DFT results

* tetragonal Sc2UO6 in P4_2/mnm, #136: r2SCAN formation energy -3.6 eV/atom
* monoclinic TiW4 in C2/m, #12: r2SCAN (remark: the magnetic order is undecided) largest atomic moment 0.20 μB, magnetisation 0.00 T, size of the spin polarisation at Fermi level 0.00 %, lead of parallel spins over the best other order -3 meV per magnetic atom
* tetragonal Pd4Zn9 in I-42m, #121: r2SCAN volume 14 Å³/atom
* orthorhombic FeAl6 in Cmcm, #63: r2SCAN bulk modulus 119 GPa
* cubic barium holmium niobate in Fm-3m, #225: r2SCAN formation energy -3.4 eV/atom
* rhombohedral Y3InO6 in R-3, #148: r2SCAN0 static dielectric constant 11
* orthorhombic Zr3RhO in Cmcm, #63, temperature: 300: PBEsol (remark: without scattering by electrons; metallic, and in good metals electrons carry most of the heat; the lattice part leaves out scattering by electrons, so may be too high) lattice thermal conductivity in its best direction at 300 K by the Boltzmann equation in PBEsol 5.85 W/(m K), mean lattice thermal conductivity with one isotope of each element at 300 K by the Boltzmann equation in PBEsol 5.21 W/(m K), lattice thermal conductivity along a at 300 K by the Boltzmann equation in PBEsol 5.85 W/(m K), lattice thermal conductivity along b at 300 K by the Boltzmann equation in PBEsol 4.21 W/(m K), lattice thermal conductivity along c at 300 K by the Boltzmann equation in PBEsol 5.33 W/(m K)
* CrBO3 in R-3c: r2SCAN+U (remark: the magnetic order is undecided) net magnetic moment 0.6 μB/atom
* TiNb3C4 in Cmmm: r2SCAN bulk modulus 301 GPa
* MgHf2N3 in Pnma, (102) surface: r2SCAN work function 2.1 eV
* baddeleyite-type niobium(V) oxynitride in P2_1/c, #14: r2SCAN lattice thermal conductivity along a at 300 K by the Boltzmann equation in r2SCAN 19.34 W/(m K), lattice thermal conductivity along b at 300 K by the Boltzmann equation in r2SCAN 20.49 W/(m K), lattice thermal conductivity along c at 300 K by the Boltzmann equation in r2SCAN 19.18 W/(m K), free path beyond which half of the heat is carried at 300 K by the Boltzmann equation in r2SCAN 51.9 nm, mean lattice thermal conductivity with one isotope of each element at 300 K by the Boltzmann equation in r2SCAN 19.73 W/(m K), share of the heat-carrying phonons' scattering that is by four-phonon collisions at 300 K by the Boltzmann equation in r2SCAN 2.5 %
* Ca3SnSe4 in P4/mmm: AMSET without the carriers' screening of phonons (r2SCAN's bands fitted to HSE06's, with spin-orbit coupling) share of polar phonons in the pure crystal's scattering of holes at 600 K 98 %, ratio of the best axis's peak power factor with holes at 600 K by AMSET to the worst axis's at that doping 1000, peak power factor with holes at 600 K by AMSET along the best axis 11.4 μW/(cm K²), conductivity with 10¹⁹ holes per cm³ at 600 K by AMSET 95 S/cm, mobility with 10¹⁹ holes per cm³ at 600 K by AMSET 60 cm²/(V s)
* rhombohedral La2InTe in R-3m, #166: r2SCAN net magnetic moment 0.0 μB/atom
* W4MoO12 in P1: r2SCAN+U largest atomic moment 1.35 μB, magnetisation 0.00 T, lead of parallel spins over the best other order -14 meV per magnetic atom
* Sr2Ge3O8 in P21/c: r2SCAN0 net magnetic moment 0.0 μB/atom
* (10-13) trigonal Sc2Zr3N4 surface in P-3m1, #164: r2SCAN surface energy 1.4 J/m2
* cubic Ti3Zn in Pm-3m, #221: r2SCAN bulk modulus 108 GPa
* antiperovskite Sr3SbN in Pm-3m, #221: r2SCAN's bands fitted to HSE06's (with spin-orbit coupling) band gap of the bands used, in HSE06 with spin-orbit coupling 0.86 eV
* Ti3TcRh2 in P-3m1: r2SCAN formation energy -0.8 eV/atom
* (100) orthorhombic Cu2MnTe3 surface in Imm2, #44: r2SCAN surface energy 0.2 J/m2
* rhombohedral Pb3SnTe4 in R-3m, #166, temperature: 300: Boltzmann equation in r2SCAN+rVV10 mean lattice thermal conductivity at 300 K by the Boltzmann equation in r2SCAN 1.04 W/(m K), lattice thermal conductivity in its worst direction at 300 K by the Boltzmann equation in r2SCAN 1.04 W/(m K), ratio of the best direction's lattice thermal conductivity to the worst's at 300 K by the Boltzmann equation in r2SCAN 1.00, mean width of the phonons, as a share of their frequency, at 300 K by the Boltzmann equation in r2SCAN 7.22 %, share of the lattice thermal conductivity that is tunnelling between modes at 300 K by the Boltzmann equation in r2SCAN 32.59 %
* orthorhombic Sc2GeSe in Cmcm, #63: r2SCAN shear modulus 55 GPa, Young's modulus 138 GPa
* β-lithium aluminide: r2SCAN, from the Fermi surface mean plasma frequency 2.64 eV
* orthorhombic Ba2Ag3In2 in Cmcm, #63: r2SCAN bulk modulus 40 GPa